First-principles data

Formula; Space group; System; observed; Theory; Remark; Result
ScGa6As7; R3m; -; -; DFT (PBEsol); -; electron effective mass 0.05 m_e
Cu7 Pd2 Sn3; #44; -; -; MACE-MPA-0 (machine-learned potential); -; frequency of the lowest Γ-point optical mode (negative values denote imaginary frequencies) 64.48 cm^-1
Al3 Ti4; #191; +2% uniaxial deformation along [11-20]; -; OFR2; -; electronic DOS in a window of about ±0.2 eV centered on the Fermi energy 0.576 states/eV per atom
Al1 C2 Nb2 Ti1; #194; shear strain of +3.38% between the [1-100] and [0001] directions; -; r2SCAN meta-GGA; -; "mean NN distance 2.258 Å; d_min(Nb–first shell) 2.135 Å; longest Nb–neighbour distance in the first coordination sphere 2.180 Å"
Ca2 Cr2 O5; #123; -; -; PBEsol+DMFT; not the ground state; "largest lasting magnetic moment of any d shell in the paramagnetic regime 2.830 μB; max. instantaneous d moment 2.986 μB"
Ag1 Pb2 Pd1 Pt4; #12; with the lattice vectors of Pt4AgPdGe2; -; HSE06 hybrid DFT; -; electronic DOS in a window of about ±0.2 eV centered on the Fermi energy 0.260 states/eV per atom
CS2 (carbon bisulfide); #64; at a pressure of 1 GPa; -; r2SCAN+D3(BJ); doubtful: two programs disagree under rev-vdW-DF2; electron effective mass 0.83 m_e
S3 Ta2 Te3 W1; #8; -; -; rev-vdW-DF2; -; electronic DOS in a window of about ±0.2 eV centered on the Fermi energy 0.300 states/eV per atom
Ir1 Si1 Zr1; #62; -; band gap = 0 eV (C37 (Co2Si type), a metal, no gap); r2SCAN meta-GGA; -; computed bandgap 0.0 eV
Ca1 Pt5; #191; -; -; r2SCAN meta-GGA; -; E_f -0.6 eV/atom
IrPtNi3Al5; P4mm; -; -; PBEsol+DMFT; -; "largest lasting magnetic moment of any d shell in the paramagnetic regime 0.048 μB; max. instantaneous d moment 0.942 μB; quasiparticle mass renormalization 1.106"
Ga3 Ir4 Zn1; #166; -; -; DFT (PBEsol); -; electronic DOS in a window of about ±0.2 eV centered on the Fermi energy 0.164 states/eV per atom
Ga1 La1 Pt1 Si1; #63; -; -; PET-OMat-S (machine-learned potential); -; "polycrystalline shear modulus in the Voigt-Reuss-Hill approximation 44.14 GPa; VRH-averaged elastic modulus E 114.6 GPa; Poisson's ratio from the Hill-averaged bulk and shear moduli 0.298; aggregate compressional wave velocity V_P 4.224 km s⁻¹; speed of sound (shear waves, polycrystal) 2.266 km s⁻¹; Θ_D (elastic) 273.7 K"
As1 Ca2 P1 Pb1 Sn1; #99; +3% (001) biaxial strain; -; PET-OMat-S (machine-learned potential); -; volume 29 A^3/atom
Ga1 Na1 Te2; #115; -1% (001) biaxial strain; -; AM05; -; computed direct gap E_g,dir 0.472 eV
SnTeS4; P2/m; +1.5% shear strain between [100] and [010]; -; HSE06+D3; -; "mean NN distance 2.579 Å; d_min(Sn–first shell) 2.566 Å; longest Sn–neighbour distance in the first coordination sphere 2.569 Å"